Computed values

With HISS, we obtain for a Ge vacancy near the interface of SiO2 on Si0.75Ge0.25(110) strained to Si (2.8 Å into the Si0.75Ge0.25 from interface 1, at a site bonded to 4 Si) (remark: one site in one model; shallow levels aren't counted; the defect moves or rebonds away from this site; includes a wider rearrangement of the stack; its rebonding leaves an atom further out short of a bond) a stable charge with the Fermi level at the VBM of Si0.75Ge0.25 of 0.00 e and a stable charge with the Fermi level at the CBM of Si0.75Ge0.25 of -3 e. With TASK, we obtain for interstitial H near the interface of pseudomorphic Si on Si0.75Ge0.25(001) (4.1 Å into the Si0.75Ge0.25 from interface 1, bonded to 2 Si at charge +1, bonded to 1 Si at charge -1) (remark: one site in one model; shallow levels aren't counted) a stable charge with the Fermi level at the VBM of Si0.75Ge0.25 of 1 e and a stable charge with the Fermi level at the CBM of Si0.75Ge0.25 of -1 e.